Within DFT (r2SCAN), substitutional In on the Mg site (InMg) in MgPtAgGa (F-43m) (1 out of 8) is found to have a lattice constant a of 6.350 Å, a mean dopant-site bond length (CN = 8) of 2.779 Å and a relative change in volume per atom of 1.151 %.

Rb2AuCl(10-10) surface (R-3m) (6.8 Å thick) was studied in hybrid DFT (HSE06), where its ionization potential equals 4.42 eV.

YZr5N6(010) surface (C2/m) (4.9 Å thick) was studied in MS-PBEl, where its density of states N(E) averaged over approximately E_F ± 0.2 eV equals 0.557 states/eV per atom.

Pd3Cu2 (P4/mmm) was studied in EAM (force field), where its c44 equals 72.58 GPa, its Poisson's ratio (Hill) equals 0.372, its polycrystalline longitudinal elastic wave velocity v_l equals 4.469 km s⁻¹, its S-wave velocity of the polycrystalline material equals 2.015 km s⁻¹ and its θ_D^el equals 282.6 K.

Within DFT (r2SCAN), LaIrPdGa2 (P4/nmm) is found to have a lattice constant a of 4.333 Å, a lattice parameter c of 10.26 Å, a density of 9.945 g/cm3, an average nearest-neighbor distance of 2.662 Å and a shortest interatomic distance of 2.477 Å.

Within vdW-DF, Ga substituting for Sn (site 1 of 2) in Sn2PtS3Se3 (P3m1) (25% Ga) (remark: doubtful) is found to have a total spin moment m_s of the cell of 0.166 μB and a largest local magnetic moment (spin contribution) of 0.126 μB.

CoPt2(100) surface (I4/mmm) (6.7 Å thick) was studied in DFT (r2SCAN), where its computed E_g equals 0.00 eV.

Within DFT (r2SCAN), Sr2CdPAs(110) surface (Cmc2_1) (12.6 Å thick) is found to have a surface energy per unit area of 0.95 J m⁻².